r²SCAN run on La2Zn5Sn3 (space group P-4m2) finished: electronic DOS in a window of about ±0.2 eV centered on the Fermi energy = 0.217 states/eV per atom
PBEsol+DMFT run on tetragonal Mn2Fe3Ni2 (space group I4mm) finished: maximum PM-phase persistent d-shell moment = 1.602 μ_B, maximum short-time (τ = 0) d-shell moment = 2.302 μ_B, mass enhancement m*/m = 2.394